First-principles data

Q: What does r²SCAN+rVV10 give for NiSi5P4 in I-4?
A: The ρ_calc is 3.02 g/cm3 and the cohesive energy E_c is 4.55 eV per atom.

Task: estimate the HSEsol result for RhCuRb2Br6 in I4/m.
Answer: net spin moment 0.00 μ_B/atom

Q: What does r²SCAN give for Al2Ga2YGd in P-6m2?
A: The formation energy per atom is -0.64 eV per atom.

Q: What does GGA-PBE give for Os2Ta4B3 in Pmma?
A: The volume is 12.9 Å³/atom.